formula & system & functional & remark & adsorbate binding energy Eb (more negative = stronger binding) [eV] & binding energy relative to ½ N2 (negative = more stable than ½ N2) [eV] \\
\hline
atomic N adsorbed on amorphous Al2O3 with 7.2 F per nm² & θ = 0.90 nm⁻² & r²SCAN+rVV10 & not checked against measurements; one small patch, and a learned potential made the glass; the surface is metastable, as it has a lower form; a bond of the surface opens & -1.87 & 2.93 \\